Within PBEsol ΔSCF on r2SCAN+rVV10 geometries, a Ge atom (in F3Ge; bonded to 3 F, and to Cu of the surface) of reacted GeF4 (split into F3Ge (on Cu) and F (on Cu)) on clean Cu(111) (adsorbate coverage of 1.14 per nm²) (remark: not checked against measurements; a 3p hole stands in for the 3d one; other products may be lower) is found to have a core-level Ge 3d5/2 binding-energy shift (relative to Ge bonded to 4 F in gaseous GeF4, after adding the adsorbate-free surface's work function) of -5.59 eV.
Within r2SCAN ΔSCF on r2SCAN+rVV10 geometries, a Ge atom (bonded to 4 H, and to 2 Si and 2 Ti of the surface) of intact adsorbed GeH4 on pristine C54 TiSi2(001) (adsorbate coverage of 0.64 per nm²) (remark: not checked against measurements; the thin slab distorts; the surface is metastable, as it has a lower form; partly dissociated, with a bond stretched by over 18%; a 3p hole stands in for the 3d one; at best metastable, as a reacted form is lower) is found to have a core-level Ge 3d5/2 binding-energy shift (relative to Ge bonded to 4 H in gaseous GeH4, after adding the adsorbate-free surface's work function) of -3.20 eV, an initial-state part of the Ge 3d5/2 shift (relative to Ge bonded to 4 H in gaseous GeH4, after adding the adsorbate-free surface's work function) of 0.19 eV and a final-state (screening) part of the Ge 3d5/2 shift (relative to Ge bonded to 4 H in gaseous GeH4, after adding the adsorbate-free surface's work function) of -3.39 eV.
A Ge atom (in GeH2; bonded to 2 H, and to O and Si of the surface) of reacted GeH2 (turned into GeH3O (with OH from the slab, on Si)) on (101) face of alpha-cristobalite SiO2 carrying 4.9 hydroxyls per square nanometre as single silanols (adsorbate coverage of 0.61 per nm²) was studied in HSE06 ΔSCF on r2SCAN+rVV10 geometries (remark: not checked against measurements; a 3p hole stands in for the 3d one; other products may be lower), where its core-level Ge 3d5/2 binding-energy shift (relative to Ge bonded to 2 H in gaseous GeH2) equals -1.08 eV.
Within r2SCAN ΔSCF on r2SCAN+rVV10 geometries, a Ge atom (in GeH3; bonded to 3 H, and to Si of the surface) of reacted GeH4 (split into GeH3 (on Si) and H (on Si)) on bare Si(100), with buckled dimers (p(2×2)) (coverage 0.85 per nm²) (remark: not checked against measurements; a 3p hole stands in for the 3d one; other products may be lower) is found to have a core-level Ge 3d5/2 binding-energy shift (relative to Ge bonded to 4 H in gaseous GeH4) of -1.77 eV, an initial-state part of the Ge 3d5/2 shift (relative to Ge bonded to 4 H in gaseous GeH4) of 0.60 eV and a final-state (screening) part of the Ge 3d5/2 shift (relative to Ge bonded to 4 H in gaseous GeH4) of -2.37 eV.